{"compound": "B2 ScPt", "space_group": "Pm-3m", "system": "(110) surface, ending in ScPt over ScPt", "method": "r2SCAN", "work function φ [eV]": 3.6}
{"compound": "ZrCo3B2", "space_group": "P6/mmm", "system": "(10-11) surface, B-terminated, with ZrCo2 beneath", "method": "r2SCAN", "work function φ [eV]": 4.4}
{"compound": "Ca2RhAl3", "space_group": "P63/mmc", "system": "(0001) surface, ending in Ca over 3 Al", "method": "r2SCAN", "work function φ [eV]": 1.6}
{"compound": "BaCoRhGe2", "space_group": "I-4m2", "system": "(103) surface, Co-terminated, with Ge beneath", "method": "r2SCAN", "work function φ [eV]": 3.7}
{"compound": "Sr2Ag2Sn", "space_group": "C2/c", "system": "(110) surface, terminated by a half-occupied layer of Sr, with Ag beneath", "method": "r2SCAN", "work function φ [eV]": 2.1}
{"compound": "anti-Th3P4-type La4Bi3", "system": "(100) surface, terminated by a half-occupied layer of Bi, with 2 La beneath", "method": "r²SCAN+rVV10", "work function φ [eV]": 3.2}
{"compound": "Ti7VN8", "space_group": "Fm-3m", "system": "(110) surface, Ti3VN4-terminated, with Ti4N4 beneath", "method": "r2SCAN", "work function φ [eV]": 3.2}
{"compound": "Co3Ni", "space_group": "Pm-3m", "system": "(110) surface, terminated by a half-occupied layer of Co, with CoNi beneath", "method": "r2SCAN", "work function φ [eV]": 4.5}
{"compound": "NdPt5", "space_group": "P6/mmm", "system": "(10-11) surface, ending in half a plane of Pt over NdPt2", "method": "r2SCAN", "work function φ [eV]": 4.4}
{"compound": "YbNi2Ge2", "space_group": "I4/mmm", "system": "(001) surface, ending in half a plane of Yb over Ge", "method": "r2SCAN", "work function φ [eV]": 2.4}
{"compound": "Gd5Fe2B6", "space_group": "R-3m", "system": "(10-11) surface, ending in half a plane of B over Gd, Gd, 2 B and Fe", "method": "r2SCAN", "work function φ [eV]": 2.7}
{"compound": "Cu2PtO5", "space_group": "C2/c", "system": "(100) surface, O-terminated, with Cu beneath", "method": "r2SCAN", "work function φ [eV]": 6.4}
{"compound": "GeAsTe3", "space_group": "P2_1/m", "system": "(001) surface, terminated by a half-occupied layer of As, with Te beneath", "method": "r²SCAN+rVV10", "work function φ [eV]": 5.0}
{"compound": "AlNb4Te4Se4", "space_group": "F-43m", "system": "(111) surface, Nb-terminated, with 3 Se beneath", "method": "r²SCAN+rVV10", "work function φ [eV]": 3.9}
{"compound": "ScCo3B2", "space_group": "P6/mmm", "system": "(11-20) surface, ScCoB2-terminated, with 2 Co beneath", "method": "r2SCAN", "work function φ [eV]": 3.6}
{"compound": "BaPt4Ge12", "space_group": "Im-3", "system": "(100) surface, ending in BaGe4 over 4 Ge", "method": "r2SCAN", "work function φ [eV]": 3.6}
{"compound": "TbCo2In", "space_group": "Pmma", "system": "(100) surface, Co-terminated, with TbCoIn beneath", "method": "r2SCAN", "work function φ [eV]": 4.0}
{"compound": "Nb2AlC MAX phase", "system": "(10-11) surface, C-terminated, with Al beneath", "method": "r2SCAN", "work function φ [eV]": 4.5}
{"compound": "CoNb4S8", "space_group": "P63/mmc", "system": "(10-11) surface, ending in half a plane of S over Co, 2 S, 2 S and 4 Nb", "method": "r2SCAN", "work function φ [eV]": 5.5}
{"compound": "GeMoO4", "space_group": "I4_1md", "system": "(100) surface, O-terminated, with GeMoO2 beneath", "method": "r2SCAN", "work function φ [eV]": 5.1}
{"compound": "Ni3Si", "space_group": "Pm-3m", "system": "(100) surface, ending in 2 Ni over NiSi", "method": "r2SCAN", "work function φ [eV]": 4.9}
{"compound": "Y2MnCoSi2C", "space_group": "Cm", "system": "(001) surface, YSi-terminated, with Co beneath", "method": "r2SCAN", "work function φ [eV]": 3.2}
{"compound": "PtSnS", "space_group": "Pca2_1", "system": "(120) surface, Pt-terminated, with Sn2S2 beneath", "method": "r2SCAN", "work function φ [eV]": 4.9}
{"compound": "Pt3In7", "space_group": "Im-3m", "system": "(100) surface, ending in 2 In (out of PtIn4) over 2 In", "method": "r2SCAN", "work function φ [eV]": 4.2}
{"compound": "Hf13S24", "space_group": "P-1", "system": "(110) surface, terminated by 12 S, with 12 Hf beneath", "method": "r2SCAN", "work function φ [eV]": 5.1}
{"compound": "VW2Al", "space_group": "Ama2", "system": "(100) surface, W-terminated, with VWAl beneath", "method": "r2SCAN", "work function φ [eV]": 3.7}
{"compound": "Y2Ru3Ir", "space_group": "P63/mmc", "system": "(10-11) surface, ending in half a plane of Ir over YRu", "method": "r2SCAN", "work function φ [eV]": 3.3}
{"compound": "Ca8Al3", "space_group": "P-1", "system": "(1-10) surface, Ca-terminated, with Ca and 2 Al beneath", "method": "r2SCAN", "work function φ [eV]": 2.9}
{"compound": "CoCu3Al4", "space_group": "P4/mmm", "system": "(100) surface, ending in 3 Al (out of 4 Al) over CoCu3", "method": "r2SCAN", "work function φ [eV]": 4.2}
{"compound": "Tm3Fe4Ge4", "space_group": "Immm", "system": "(101) surface, ending in Tm over Ge", "method": "r2SCAN", "work function φ [eV]": 3.5}
{"compound": "BaSn", "space_group": "Cmcm", "system": "(110) surface, Ba-terminated, with Sn beneath", "method": "r2SCAN", "work function φ [eV]": 1.6}
{"compound": "ScPtSi", "space_group": "Pnma", "system": "(101) surface, Sc2PtSi-terminated, with Pt beneath", "method": "r2SCAN", "work function φ [eV]": 3.5}